Computed values

* Li2BeCl4 [Fd-3m]: r2SCAN meta-GGA density ρ 2.22 g cm⁻³, formation energy ΔE$_{cp}$ relative to the most competing phases 45 meV/atom, cohesive energy per atom 3.59 eV per atom
* Y₂FeMoO₇ [Imma]: r2SCAN+U (remark: the magnetic order is undecided) largest atom-resolved magnetic moment 3.98 Bohr magnetons, magnetization 0.09 T, E(lowest non-FM order) − E(FM) -55 meV per magnetic atom
* cubic perovskite BaCeO$_{3}$: r2SCAN meta-GGA density ρ 6.16 g cm⁻³, formation energy ΔE$_{cp}$ relative to the most competing phases 48 meV/atom, cohesive energy per atom 6.29 eV per atom [expt.: BaCeO3 (tetragonal): density = 6.363 g/cm³]
* BeCN$_{2}$ [Pna2$_{1}$]: r2SCAN meta-GGA bulk modulus B 327 GPa
* Be$_{3}$NbN$_{3}$ (beryllium niobium nitride) [P$\bar{6}$m2]: HSE06, on the structure from r2SCAN, of the electrons alone, at long wavelengths refractive index n (HSE06) 2.969, birefringence at the HSE06 level 0.707
* LuCuS$_{2}$ (lutetium copper sulfide) [Pnma]: HSE06 hybrid DFT theoretical band gap 2.67 eV
* ordered Hf$_{0.75}$Zr$_{0.25}$ [R3m]: r2SCAN meta-GGA bulk modulus B 102 GPa
* half-Heusler GdPdBi: r2SCAN meta-GGA energy liberated on incorporation of O$_{2}$ 9.13 eV per molecule, O$_{2}$ uptake by weight in the first reaction step 5.1 %
* K2Ti6O12S [C2/m]: r2SCAN+rVV10 net magnetization 0.00 μB per atom
* KSc$_{2}$PS$_{2}$ [R$\bar{3}$m]: HSE06 hybrid DFT theoretical band gap 1.10 eV
* CeNiGe [P63/mmc]: the free ion's multiplets effective magnetic moment of the free f ion at 300 K 2.6 Bohr magnetons
* SbAs$_{3}$Se$_{6}$ [P2$_{1}$]: r2SCAN meta-GGA theoretical band gap 1.35 eV
* CaBe$_{2}$N$_{2}$ (calcium beryllium nitride) [I4/mcm]: r2SCAN+rVV10 formation enthalpy -1.32 eV per atom
* intermetallic Rh$_{2}$NbSn [I4/mmm]: DFT (PBE) density ρ 10.55 g cm⁻³, formation energy ΔE$_{cp}$ relative to the most competing phases 42 meV/atom, cohesive energy per atom 5.85 eV per atom, total density of states (TDOS) at E$_{F}$ 0.88 per eV per atom
* BaMn$_{3}$S$_{4}$ (barium manganese sulfide) [P2/c]: DFT (PBE) cell volume per atom 24.4 Å³ per atom
* RbInBr$_{4}$ (rubidium indium bromide) [I4$_{1}$/a]: r2SCAN+rVV10 cell volume per atom 36.6 Å³ per atom